one argon atom introduced into the amorphous MoN structure, in one cell, at the most stable site, with nearby atoms N 2.45, N 2.64, Mo 2.68, N 2.71, Mo 2.72, N 2.79, Mo 3.03, Mo 3.08, Mo 3.14, Mo 3.35, Mo 3.37, Mo 3.42 Å away | DFT (r2SCAN) (remark: a most stable site has a host atom moved to another place, and a lower one may have been missed; a learned potential made the glass) | ω_min of the three Ar vibrational modes in the frozen-host approximation: 184 cm^-1 | partial-Hessian vibrational frequency (only the Ar atom displaced, middle of three modes): 228 cm^-1 | vibrational frequency ν_max of Ar (highest of 3 modes, fixed host): 288 cm^-1